LaPt3S4 (Pm-3n) by r2SCAN+rVV10 => net magnetization 0.00 μB per atom
La3CO2 (P-3m1) by r2SCAN+rVV10 => net magnetization 0.00 μB per atom
defect chalcopyrite HgGa2Se4 by r2SCAN => net magnetization 0.00 μB per atom
Ba2SrPt (P3m1) by r2SCAN => net magnetization 0.00 μB per atom
NiRhSb2Te2 (P-1) by PBEsol => net magnetization 0.00 μB per atom
LaPd2Al3 (P6/mmm) by r2SCAN => net magnetization 0.00 μB per atom
Al2V2Re2O15 (R32) by r2SCAN => net magnetization 0.00 μB per atom
ordered Sr0.5Ca0.5Pd (Fm-3m) by r2SCAN => net magnetization 0.00 μB per atom
Nd3Tm4Mg13 (Pmm2) by r2SCAN (remark: 4f moments left out) => net magnetization 0.00 μB per atom
6R-TaSe2 (R3m) by r2SCAN+rVV10 => net magnetization 0.12 μB per atom
SrPd3H (Pm-3m) by r2SCAN+rVV10 => net magnetization 0.00 μB per atom
Tl2HgSnTe4 (I-42m) by r2SCAN+rVV10 => net magnetization 0.00 μB per atom